First-principles data

1. PbLi$_2$F$_6$ [P$\bar{3}$1m], element: Pb: r²SCAN, harmonic RMS displacement of Pb along one axis at 298 K (r2SCAN) 0.078 angstrom